First-principles data

iron distannide (space group I4/mcm, tetragonal), Ti_Fe, sublattice concentration 1/8 | PBEsol+DMFT (remark: not the ground state) | highest long-lived on-site d-electron moment in the paramagnetic (PM) phase 1.857 μB | highest instantaneous on-site magnetic moment of the d electrons 2.312 μB
Pd4PtRh (001) (space group C2/m, monoclinic), 4.2 Å thick film | PBEsol+DMFT | highest long-lived on-site d-electron moment in the paramagnetic (PM) phase 0.602 μB | highest instantaneous on-site magnetic moment of the d electrons 1.362 μB | mass enhancement factor 1.358